DFT results

Task: estimate the r2SCAN result for triclinic Rh3F4 (P-1).
Answer: D_calc 7.44 g/cm³, formation energy with respect to competing phases 95 meV atom⁻¹, atomization energy per atom 4.12 eV per atom and Fermi-level density of states 0.35 per eV per atom